DFT results

PBEsol run on K2TaNbO6 (space group I4mm), Hf substituting for Nb, 1 in 4 (remark: doubtful) finished: net spin magnetisation per cell = 0.426 μ_B, largest on-site spin moment = 0.022 μ_B
rVV10 run on PtSn3S3Se5 (space group P3m1), platinum-site bismuth, 1 out of 4 (remark: doubtful: the moment doesn't fit the electron count, so bands are partly filled on this k-mesh) finished: net spin magnetisation per cell = 0.555 μ_B, largest on-site spin moment = 0.062 μ_B
r²SCAN run on CsRb3Cu2As2 (space group Pm), Sn substituting for As (9-fold site), 12.5% Sn finished: net spin magnetisation per cell = 1 μ_B, largest on-site spin moment = 0.140 μ_B
PBEsol run on YSc6InN8 (space group R3m), neutral Sc vacancy (site 4 of 6), 48-atom cell (remark: doubtful: the moment doesn't fit the electron count, so bands are partly filled on this k-mesh) finished: net spin magnetisation per cell = 1.643 μ_B, largest on-site spin moment = 0.268 μ_B
PBEsol run on NiSn2F6, nickel-site chromium in a sheet, 1 out of 4 finished: net spin magnetisation per cell = 8 μ_B, largest on-site spin moment = 2.493 μ_B
TASK run on In2Si2O7 (indium disilicate) (space group C2/m), silicon-site niobium, x_Nb = 25% finished: net spin magnetisation per cell = 1 μ_B, largest on-site spin moment = 0.767 μ_B
r2SCAN-L run on Ni2GeO4 (space group Fd-3m), Mn substituting for Ge, 1 in 8 finished: net spin magnetisation per cell = 33 μ_B, largest on-site spin moment = 1.606 μ_B
WC run on chalcopyrite cadmium germanium arsenide (space group I-42d), germanium-site rhenium, 1 out of 8 (remark: doubtful) finished: net spin magnetisation per cell = 0.083 μ_B, largest on-site spin moment = 0.037 μ_B
HSE06 run on ordered Ga0.75Al0.25BN2 (space group P3m1), boron-site mercury (site 1 of 4), x_Hg = 25% (remark: doubtful: the k-mesh, or the interpolation on it, may be too coarse) finished: net spin magnetisation per cell = 0.375 μ_B, largest on-site spin moment = 0.323 μ_B
r2SCAN+rVV10 run on Y2Ni2O7 (space group Fd-3m), S substituting for O (next to 2 Ni), 1 in 28 finished: net spin magnetisation per cell = 4 μ_B, largest on-site spin moment = 0.922 μ_B
PBEsol run on ilmenite-type sodium manganese trichloride, neutral chlorine monovacancy, simulation box of 30 atoms finished: net spin magnetisation per cell = 29 μ_B, largest on-site spin moment = 4.211 μ_B
r²SCAN run on Ba3ZrTi2O9 (space group Amm2), F substituting for O (next to 1 Ti), 1 in 18 finished: net spin magnetisation per cell = 1 μ_B, largest on-site spin moment = 0.293 μ_B